## adsorption structure of SiH₂ on unterminated cubic TaN(100), distorted, undissociated, 0.65 molecules/nm²
r2SCAN+rVV10 results
remark: this method missed its lab check; the thin slab distorts; the surface is metastable, as it has a lower form; a bond of the surface opens
adsorption energy (negative if bound): -4.76 eV

## V_O containing one H in a-InGaZnO₄, mean across sites
r2SCAN + transition-state theory results
remark: a learned potential made the glass; not checked against measurements; in r2SCAN it would probably ionise first at some sites
log10 of the lowest-barrier hop's rate per second (charge +1, from H on metal to a hydroxyl, at 100 °C): -2.7
log10 of the lowest-barrier hop's rate per second (charge +1, from H on metal to a hydroxyl, at 250 °C): 1.8
log10 of the lowest-barrier hop's rate per second (charge +1, from H on metal to a hydroxyl, at 400 °C): 4.4

## NH₃ adspecies on the Si termination of NbSi₂(101̄2)
detailed balance with unit sticking on RPBE//rev-vdW-DF2 results
remark: the same calculation in rev-vdW-DF2 missed its lab check on binding energies
log10 of the desorption rate constant in s⁻¹ (200 °C): 12.0
log10 of the desorption rate constant in s⁻¹ (300 °C): 12.6
log10 of the desorption rate constant in s⁻¹ (400 °C): 13.0

## an adlayer of NH3 on Ni-terminated δ-Ni2Si(100) (axes b < a < c), 1.05 nm² cell
rev-vdW-DF2 results
remark: not checked against measurements; the program warned about an electronic state
mean adsorption energy per adsorbate (negative if bound) (7.6 per nm²): -0.59 eV

## amorphous In-Ga-Zn oxide (In:Ga:Zn = 4:1:1), In atom (bonded to 6 O at 2.10 to 2.40 Å), defect-free, quenched sample 3
r2SCAN with semicore states results
remark: such values missed their lab check, which had only other elements; a learned potential made the glass
quadrupole coupling C_Q of ¹¹⁵In: 168 MHz

## amorphous HfO₂ with 6.7 OH/nm², tetrakis(ethylmethylamido)hafnium adsorbed on a full inhibitor layer of bis(dimethylamino)dimethylsilane (bound by SiMe2(NMe2)2 + H* → SiC4H12N* + C2H7N; 1.7 per nm²), less one molecule per cell,, lateral cell area: 1.19 nm²
transition-state theory on ωB97M-V//r2SCAN+rVV10 results
remark: not checked against measurements; crowded by its periodic images; one patch of a glass that a learned potential made; with estimated vibrations
Arrhenius activation energy of molecular desorption (250 °C): 1.52 eV
log10 of the rate constant of molecular desorption in s⁻¹ (150 °C): 2.3
log10 of the rate constant of molecular desorption in s⁻¹ (250 °C): 5.8
log10 of the rate constant of molecular desorption in s⁻¹ (350 °C): 8.1

## loss of H⁺ from the neutral complex [As(OH)₃] to give [AsO(OH)₂]⁻ in water
ωB97M-V/SMD//B3LYP-D4 with 12 explicit outer waters results
remark: this method missed its lab check; the method's mean absolute error on like measurements is 1.6 log units; a structure keeps a stray imaginary mode
pKa at 25 °C: 9.1
standard Gibbs energy of reaction at 25 °C: 51.8 kJ/mol

## Mo(110), with half a layer of O in threefold hollows (2×1), N atom (bonded to O and N, and to 2 Mo of the surface) of intact adsorbed N2O, coverage 0.89 per nm²
r2SCAN ΔSCF on r2SCAN+rVV10 geometries results
remark: at best metastable, as a reacted form is lower
core-level N 1s binding energy (from the Fermi level, calibrated to one measured line): 400.51 eV

## the reaction CH2* → CH* + H* on Al/Ir-terminated IrAl(110)
optB88-vdW//rev-vdW-DF2 results
remark: not checked against measurements
reaction energy (each species adsorbed separately): -0.09 eV

## Si(100)-(2×1) with two H atoms per dimer, one at each end, Cl atom (in Cl2HMoO; bonded to Mo; one of 2 alike) of reacted MoO2Cl2 (split into Cl2HMoO (with H from the slab, on Si) and O (on Si)), θ = 0.85 nm⁻²
HSE06 ΔSCF on r2SCAN+rVV10 geometries results
remark: not checked against measurements; other products may be lower; less sure, as electrons probably drifted into a level that the hole pulls down
core-level Cl 2p3/2 binding-energy shift (relative to Cl bonded to Mo in gaseous MoO2Cl2): -2.81 eV

## appearance of F⁺ from gaseous AsOF₂ under electron impact (co-products: AsOF + 2 e⁻)
ωB97M-V//ωB97X-D3(BJ) results
remark: not checked against measurements
thermochemical threshold energy at 0 K: 19.86 eV

## polar orthorhombic (Pca21) HfO₂ with N on 3.12% of the anion sites and compensating vacancies on 1.56% of the O sites, homogeneous switching, Pca2_1 → Pbcm → Pca2_1 with O crossing the cation planes, stress-free Hf₃₂O₆₁N₂ cell
r2SCAN+rVV10 results
mean travel of the anions relative to the cations: 0.700 Å
effective charge of an anion over its travel: -2.03 e

## fluorine-passivated β-Ga₂O₃(010) with 11.6 fluorine atoms per nm², reaction Ga* + 3 F* + 2 SiCl4(g) → Ga vacancy + GaFCl2(g) + 2 SiFCl3(g) at a top Ga atom (originally bonded to 3 F and 2 O), lateral cell area of 1.37 nm²
RPBE//r2SCAN+rVV10 results
remark: r2SCAN+rVV10 missed its lab check on which materials etch; the surface is metastable, as it has a lower form
overall reaction energy per atom removed: 0.53 eV

## ZB GaN containing 12.5% calcium and 12.5% titanium (cation basis), zero stress, one Ga₃₆Ca₆Ti₆N₄₈ special quasirandom structure (SQS)
HSE06 on r2SCAN+rVV10 geometries results
remark: not checked against measurements; sensitive to the k-mesh or electronic state
energy relative to the wurtzite phase: 23.3 meV per formula unit

## polar o-HfO₂ with 6.25% of the cations replaced by Ti, (111) film, biaxial strain ε = +3%, one quasi-random cation arrangement in a Hf₃₀Ti₂O₆₄ cell
HSE06 on r2SCAN+rVV10 geometries results
remark: not checked against measurements
calculated band gap (counting any defect levels): 4.71 eV

## amorphous indium gallium zinc oxide with an atomic ratio of In:Ga:Zn = 4:2:3, O atom (bonded to 3 In and 1 Zn; 3.71 Å from the defect) at interstitial H (charge -1; as H on metal; nearest metals In at 1.8 Å, In at 2.1 Å, Zn at 2.5 Å, Ga at 2.5 Å and Zn at 3.2 Å)
LAK on r2SCAN geometries results
remark: such values missed their lab check; a learned potential made the glass; usually not the lowest form at this charge
quadrupole coupling C_Q of ¹⁷O: -1.57 MHz